First-principles data

| crystal | symmetry | functional | mean phonon frequency (Y) [cm-1] | mean phonon frequency (Al) [cm-1] | mean phonon frequency (Ir) [cm-1] | mean phonon frequency (O) [cm-1] |
|---|---|---|---|---|---|---|
| yttrium aluminum iridium oxide YAlIrO6 | #163 | r²SCAN | 161 | 400 | 206 | 470 |